DFT results

| crystal | space group | functional | volume [Å³/atom] |
|---|---|---|---|
| trigonal SiSn | P3m1 | MACE-MPA-0 (machine-learned potential) | 27.5 |